DFT results

The (11-21) surface of HfRuSi in P-62m (ending in RuSi over Hf) was studied in DFT-r2SCAN, where its vacuum work function equals 4.58 eV. the orthorhombic Fe3Co(001) surface in Cmcm (Fe3Co-terminated, with Fe3Co beneath) was studied in DFT-r2SCAN, where its isotropic part of the surface stress tensor (positive for tension) equals 2.2 N/m. Within r2SCAN with HSE06 band edges, substitutional fluorine on the sulfur site in lisiguangite (BiCuPtS3) (site 4a at 0.24 0.13 0.91, in the growth that favours it most) is found to have a formation energy for E_F in the middle of the band gap of 1.30 eV. Within r2SCAN with HSE06 band edges, substitutional lanthanum on the strontium site in monoclinic Sr2TiO(PO4)2 in Cc (site 4a at 0 0.38 0.5, in the growth that favours it most) (remark: further charges may be stable) is found to have a formation energy in the +1 charge state with the Fermi level at the valence band maximum of -3.38 eV and a formation energy in the 0 charge state with the Fermi level at the valence band maximum of 0.11 eV. Within DFT-HSE06, trigonal Pt3P2S8 in P-3m1 is found to have a calculated 1L band gap of 3.12 eV. Within DFT-HSE06, substitutional zirconium on the bismuth site in cubic Bi12SnO20 in I23 is found to have a (+/-) level relative to the valence band maximum of 2.75 eV and a (+/-) level's depth below the conduction band minimum of 0.76 eV. the orthorhombic Cu2SnSeS2(001) surface in Cmc21 (terminated by 2 Cu, with Sn beneath) was studied in DFT-r2SCAN, where its vacuum work function equals 4.45 eV. Substitutional zinc on the scandium site in orthorhombic MgScGaO4 in Imma was studied in r2SCAN with HSE06 band edges (remark: further charges may be stable), where its unpaired electron count at charge 0 equals 1 and its unpaired electron count at charge -1 equals 0.00. the triclinic Mn3Nb(PO4)4(101) surface in P1 (terminated by 2 O, with O beneath and, on the other side, O-terminated, with O and O beneath) was studied in r2SCAN+U, where its average surface energy of the two slab faces equals 0.60 J m⁻² and its mean tensile surface stress τ (in-plane average) equals -0.4 N/m. Within r2SCAN+rVV10, the orthorhombic GaBr2(001) surface in Pnna (terminated by 2 Br, with GaBr2 beneath) is found to have an isotropic part of the surface stress tensor (positive for tension) of 0.0 N/m. the orthorhombic Ta6Mo5Mn(011) surface in Immm (terminated by half a plane of Mn, with Ta beneath) was studied in DFT-r2SCAN, where its vacuum work function equals 3.89 eV. Within r2SCAN+rVV10, the monoclinic SrLaO(100) surface in C2/m (Sr-terminated, with Sr and 2 La beneath) is found to have a displacement of surface strontium atoms away from the middle of the slab of -0.03 angstrom.